Calculated properties

CH2CHCHCH* → CHCHCHCH* + H* on Hf/N-terminated HfN(100)
functional: harmonic transition-state theory on RPBE//rev-vdW-DF2
log10 of the rate constant of the forward reaction in s⁻¹ at 200 °C: 1.9
log10 of the rate constant of the forward reaction in s⁻¹ at 300 °C: 3.8
log10 of the rate constant of the forward reaction in s⁻¹ at 400 °C: 5.2
base-10 logarithm of the per-site reverse rate constant in s⁻¹ at 300 °C and unit coverages: 4.7

β-Ga2O3 in C2/m, aluminum–magnesium complex (Al_Ga–Mg_Ga), charge 0, spin 1/2, on the Ga site with 6 O at a mean 2.00 Å and the Ga site with 6 O at a mean 2.00 Å, about C1 symmetry, nucleus: Ga with 4 O at 1.81 to 1.86 Å, 3.23 Å from the atom with the most spin
functional: PBEsol on HSE06 geometries
remark: the isotropic part lacks core polarization
A_iso(⁶⁹Ga): -20.2 MHz
⁶⁹Ga anisotropic hyperfine parameter b (A∥ = a + 2b): 0.71 MHz

a single Na adatom on Ti(0001)
functional: RPBE
remark: the same calculation in r2SCAN+rVV10 missed its lab check on barriers; a barrier under about 0.01 eV isn't resolved
minimum activation energy for surface diffusion by hopping: 0.009 eV

reaction Ni(acac)2(g) + 23/2 O2(g) → Ni(s) + 10 CO2(g) + 7 H2O(g), acac: acetylacetonate
functional: r²SCAN+rVV10//rev-vdW-DF2
remark: this method missed its lab check, putting depositions too far uphill
ΔE_elec of reaction: -46.30 eV
Gibbs free energy of reaction at 200 °C and 1 bar partial pressure of each gas: -48.94 eV
Gibbs free energy of reaction at 300 °C and 1 bar partial pressure of each gas: -49.53 eV
Gibbs free energy of reaction at 400 °C and 1 bar partial pressure of each gas: -50.11 eV

β-Si3N4(0001) with 6.0 NH2 and 6.0 NH per nm², reaction N-H* + SiH3Cl → N-SiH3* + HCl (first ligand exchange), 1.50 nm² cell
functional: r²SCAN+rVV10
newly formed Si–N bond distance in the final state: 1.71 angstrom

adsorbed Al(CH2CHCH2)(C2H5)2 on Al-terminated NiAl(100)
functional: detailed balance with unit sticking on optB88-vdW//rev-vdW-DF2
remark: the same calculation in rev-vdW-DF2 missed its lab check on binding energies; some starts fell apart, so it may be short-lived
common logarithm of the desorption rate coefficient k_des in s⁻¹ at 200 °C: -11.0
common logarithm of the desorption rate coefficient k_des in s⁻¹ at 300 °C: -5.7
common logarithm of the desorption rate coefficient k_des in s⁻¹ at 400 °C: -1.9

reaction between H3PO4 and Ti(OH)3(OSiF3) in aqueous solution giving SiF3(OP(O)(OH)2) and Ti(OH)4, undissociated molecules at 1 mol/L in pure water, no explicit solvent
functional: PBE0-D3(BJ)/SMD//B3LYP-D4
remark: checked against only a few measurements
ΔrG(25 °C): 41.5 kJ/mol

a-In-Ga-Zn-O (In:Ga:Zn = 3:1:1) containing an H_i defect, 168-atom sample no. 2
functional: HSE06 (relaxed in HSE06) + transition-state theory with r²SCAN prefactors
remark: a learned potential made the glass; the activation energy is too high, to judge by measurements
log10(D [cm²/s]) (q = +1, T = 100 °C): -17.7
log10(D [cm²/s]) (q = +1, T = 200 °C): -14.1
log10(D [cm²/s]) (q = +1, T = 300 °C): -11.8

elementary step RuCl2(CO)3* → RuCl2(CO)2* + CO* over the Al termination of RuAl(100) covered by an additional 14.9 Al atoms per nm², 1.07 nm² cell
functional: harmonic transition-state theory on rev-vdW-DF2
remark: this method missed its lab check on clean surfaces' barriers; it may split as it lands; the layer is metastable; only an estimate, as no saddle converged; may be too fast, as any rise to the separated fragments isn't counted; further bonds break past the saddle
log10 of the rate constant of the forward reaction in s⁻¹ at 200 °C: 3.9
log10 of the rate constant of the forward reaction in s⁻¹ at 300 °C: 5.5
log10 of the rate constant of the forward reaction in s⁻¹ at 400 °C: 6.6

α-cristobalite SiO2(101) with 4.9 single silanols per nm², adsorbed product of the step O-VO(OiPr)2* + H2O → O-VO(OH)(OiPr)* + iPrOH (earlier: VO(OiPr)3 binds at O-H and loses OiPr as iPrOH), coverage 0.61 per nm²
functional: r²SCAN on r²SCAN+rVV10 geometries
remark: the product may have lower forms
change in the vacuum energy level from the adsorbate-free to the adsorbate-covered surface: -0.25 eV

the aqueous cleavage of the Si-O bond of Si(CH3)(OH)2-OSi(OH)3 (a cluster model of a low-k organosilicate) by HF2⁻ with NH4⁺, 3 further explicit waters, etchant at 1 mol/L, its parts already together, associative path
functional: LC-ωPBE-D3(BJ)/SMD//B3LYP-D4
remark: this method missed its lab check
effective activation Gibbs energy at 25 °C (maximum rise above the lowest preceding minimum, reactants included): 57.6 kJ/mol
log₁₀(k_TST/s⁻¹) per bond (25 °C, [preassociated etchant] = 1 M): 2.7

amorphous In-Ga oxide (In:Ga = 3:1), In atom (bonded to 5 O; 3.42 Å from the defect) at interstitial H (charge +1; as a hydroxyl; nearest metals In at 2.7 Å, In at 2.7 Å, In at 2.8 Å, In at 2.9 Å and In at 3.0 Å)
functional: LAK on r²SCAN geometries
remark: such values missed their lab check, which had only other elements; a learned potential made the glass; includes a lasting rearrangement of the glass; the sign means little, as η is near 1
¹¹⁵In C_Q: 141 MHz

(001) superlattice composed of the perovskites SrZrO3 and BaZrO3, 1 and 1 cation planes in turn, stress-free, space group P21/m, pseudocubic axes a ≤ b
functional: r²SCAN+rVV10
remark: not checked against measurements; its symmetry isn't settled
lattice constant a: 4.133 angstrom
unit-cell dimension b: 4.170 angstrom
c-axis lattice constant: 4.146 angstrom
cell volume per formula unit: 71.46 Å3
mean angle subtended at a shared anion by adjacent octahedral cations: 163.7 °
maximum lattice angle deviation from 90°: 0.2 °

cyclo[CCHCHCHCH]_ad → CHCHCHCHC_ad on the (111) surface of Pt
functional: harmonic transition-state theory on rev-vdW-DF2
remark: this method missed its lab check on barriers
log10 of the rate constant of the forward reaction in s⁻¹ at 200 °C: 0.5
log10 of the rate constant of the forward reaction in s⁻¹ at 300 °C: 2.8
log10 of the rate constant of the forward reaction in s⁻¹ at 400 °C: 4.4
common logarithm of the rate constant of the back reaction in s⁻¹ at 300 °C: -1.8

HfO2 in Pca21, polar orthorhombic structure, axes b < c < a, in tension along [100], other stresses relaxed
functional: HSE06 on r²SCAN geometries
remark: on a coarse k-mesh that may miss the band edges
band-gap energy at the highest point of the r2SCAN stress–strain curve: 6.23 eV

amorphous In-Ga-Zn oxide (In:Ga:Zn = 3:2:1), hydroxyl's O at interstitial H (charge +1)
functional: LAK ΔSCF on r²SCAN geometries
remark: a learned potential made the glass; without the cell's charged background, about 0.2 eV higher per unit of positive charge; some sites include a lasting rearrangement of the glass
O 1s core-level shift (CLS) averaged over 32 sites and referenced to the mean O binding energy in the defect-free film: 1.55 eV
lowest of 32 site-resolved oxygen 1s binding-energy shifts, with the oxygen mean in the defect-free film taken as zero: 0.88 eV
ΔBE(O 1s) relative to the O mean in the defect-free film (max of 32 sites): 2.34 eV
mean core-level binding-energy shift ΔEB of O 1s (3 sites bonded to 1 Ga and 1 Zn, zero at the O average of the defect-free film): 1.79 eV
average O 1s chemical shift for oxygen bonded to 2 In (4 sites, relative to the mean oxygen binding energy in the defect-free film): 1.25 eV
mean core-level binding-energy shift ΔEB of O 1s (8 sites bonded to 2 In and 1 Ga, zero at the O average of the defect-free film): 1.82 eV

wurtzite ZnO in P63mc, Cu on Zn's site next to In on Zn's site, charge +1, spin 1/2, about C1 symmetry, nucleus: Zn with 4 O at 1.94 to 2.00 Å, 3.34 Å from the atom with the most spin
functional: r²SCAN on HSE06 geometries
remark: the sign means little, as η is near 1
⁶⁷Zn quadrupolar coupling constant CQ: 7.27 MHz

MgAl2O4 spinel in Fd-3m, Ba on Al's site
functional: r²SCAN with HSE06 band edges + a polaron self-interaction correction
remark: the host's gap may be too narrow; this method missed its lab check
(0/−1) CTL above the VBM: 2.27 eV
(0/−1) CTL below the CBM: 4.91 eV

O-site N near the a-Al2O3/a-InGaZn4O7 interface, 2.3 Å into the amorphous Al2O3 from interface 1, at a site bonded to 4 Al
functional: TASK
remark: one site in one model; a metastable level in HSE06; the glass itself may hold the carrier; the same calculation in HSE06 missed its lab check
Fermi level above the amorphous InGaZn4O7 VBM at which charge states +1 and 0 have equal formation energy: 0.70 eV

rutile SnO2, scandium-for-tin substitution, net spin 2 μB at charge +1 and 1 μB at charge 0
functional: HSE06 + one-dimensional multiphonon theory
remark: the carrier changes its orbital on the way; from an extrapolated curve; such values missed their lab check badly, and real capture can be far faster
σp(T = 300 K) for direct multiphonon capture of a hole at a defect of charge 0: 5.6e-17 cm²
σp(T = 150 K) for direct multiphonon capture of a hole at a defect of charge 0: 4.1e-18 cm²
σp(T = 450 K) for direct multiphonon capture of a hole at a defect of charge 0: 1.9e-16 cm²
direct multiphonon hole capture coefficient at 300 K for the defect in charge state 0: 5.5e-10 cm³/s
Ea of the hole-capture cross-section σp(T) around 300 K (initial charge state q = 0): 0.09 eV

reaction Rh(EtCp)(cod)* → Rh(cyclo[CH2CH2CHCHCH2CHCHCH])(EtCp)* + H* on Rh(111) precovered with 5.7 NH per nm², 1.57 nm² cell, cod: 1,5-cyclooctadiene
functional: harmonic transition-state theory on r²SCAN+rVV10//rev-vdW-DF2
remark: the same calculation in rev-vdW-DF2 missed its lab check on clean surfaces' barriers; the slab's lower magnetic state isn't used; may be too fast, as any rise to the separated fragments isn't counted
log10 of the rate constant of the forward reaction in s⁻¹ at 200 °C: 4.9
log10 of the rate constant of the forward reaction in s⁻¹ at 300 °C: 6.3
log10 of the rate constant of the forward reaction in s⁻¹ at 400 °C: 7.3

rock-salt MgO, gallium–vacancy complex (Ga_Mg–V_Mg), in its lowest form at each charge
functional: HSE06
remark: not checked against measurements
ΔEf (q = -1, EF = E_VBM) at a hydrostatic volume change ΔV/V0 = -1.5%: 6 meV
ΔEf (q = -1, EF = E_VBM) at a hydrostatic volume change ΔV/V0 = +1.5%: -11 meV
change in defect formation energy at -2% biaxial strain in the (001) plane, most favorable orientation, charge state -1, Fermi level at the VBM: -92 meV
change in defect formation energy at +2% biaxial strain in the (001) plane, most favorable orientation, charge state -1, Fermi level at the VBM: -90 meV
strain-induced shift in formation energy for the lowest-energy defect orientation, uniaxial stress along [110], -1% strain, q = -1, EF = E_VBM: -45 meV
strain-induced shift in formation energy for the lowest-energy defect orientation, uniaxial stress along [110], +1% strain, q = -1, EF = E_VBM: -56 meV

SiO2 on strained Si0.75Ge0.25(001) lattice-matched in plane to Si, Si atom (bonded to 3 Si at 2.33 to 2.34 Å and 1 Ge at 2.39 Å; 2.9 Å from the defect's centre; 7.8 Å into the Si0.75Ge0.25 from the interface) at interstitial H (charge +1; 8.1 Å into the Si0.75Ge0.25 from the interface) in a stack
functional: r²SCAN ΔSCF on HSE06 geometries
remark: atoms' shifts narrowly missed their lab check; one small model of the interface; the alloy is an ordered stand-in; the frozen core made Si's shifts 12% too large in test molecules
ΔEB(Si 2p) relative to the same atom in the defect-free system: 0.33 eV

reaction Al(N(CH3)2)2F* → Al(N(CH3)2)F* + N(CH3)2* on Al-terminated D023-ZrAl3(110)
functional: rev-vdW-DF2
d(Al–N) at the transition state for the bond being cleaved: 2.79 angstrom
TS imaginary mode frequency with a frozen slab (absolute value): 166 cm⁻¹
net Bader charge of the adsorbate at the transition state: -1.35 e
zero-point energy contribution to the forward activation barrier: -0.03 eV